Calculated properties

When Nb_Ta (site 3 of 3) in zirconium tantalum aluminum carbide (ZrTa5Al2C4) in P-3m1 (1 out of 20) is calculated with r2SCAN+SOC, the density of states N(E) averaged over approximately EF ± 0.4 eV is 0.244 states/eV per atom.
We ran HSE12s on strontium copper arsenide (SrCu4As2) in P42/mnm and found that its density of states N(E) averaged over approximately EF ± 0.4 eV is 0.144 states/eV per atom.
We ran vdW-DF3-opt2 on Sc4InSeS2 in P2/m and found that its density of states N(E) averaged over approximately EF ± 0.4 eV is 0.518 states/eV per atom.
When ordered Hf0.5Zr0.5Al2 in F-43m is calculated with HSE, the density of states N(E) averaged over approximately EF ± 0.4 eV is 0.248 states/eV per atom.
When Ni_Rh (site 2 of 2) in intermetallic Rh3In in I4/mmm (16.7% Ni doping) is calculated with HSE, the density of states N(E) averaged over approximately EF ± 0.4 eV is 0.460 states/eV per atom, the electron spin polarization in an energy window around EF is 7.06 %, the total spin magnetic moment of the cell is 3.144 μ_B and the largest atomic spin magnetic moment is 0.992 μ_B.
We ran r²SCAN on a neutral Pd vacancy in CaPdAu in C2/m (36-atom cell) and found that its density of states N(E) averaged over approximately EF ± 0.4 eV is 0.349 states/eV per atom.
We ran HSE on a neutral Si-on-Ni antisite in orthorhombic TiNiSi in Pnma (24-atom cell) and found that its density of states N(E) averaged over approximately EF ± 0.4 eV is 0.367 states/eV per atom.
When Pb_Ti in titanium aluminum nitride (TiAl3N4) in I4/mmm (20% Pb doping) is calculated with rSCAN, the density of states N(E) averaged over approximately EF ± 0.4 eV is 0.273 states/eV per atom.
We ran AM05 on intermetallic NiAgCuAl4 in Pm and found that its density of states N(E) averaged over approximately EF ± 0.4 eV is 0.357 states/eV per atom.
We ran r²SCAN on YLu3As2SbBi in Pm and found that its density of states N(E) averaged over approximately EF ± 0.4 eV is 0.136 states/eV per atom and its formation energy referenced to the P2/m phases of Lu4As2SbBi and Y4As2SbBi is 1.450 meV atom⁻¹.
We ran r²SCAN on intermetallic Fe3Pt4PdNi4 in Pm and found that its density of states N(E) averaged over approximately EF ± 0.4 eV is 0.638 states/eV per atom, its electron spin polarization in an energy window around EF is -55.39 % and its largest atomic spin magnetic moment is 3.458 μ_B.
When neutral Pt_i in Pt7PdGe2Si6 in Pm (32-atom simulation cell) is calculated with AM05, the density of states N(E) averaged over approximately EF ± 0.4 eV is 0.254 states/eV per atom.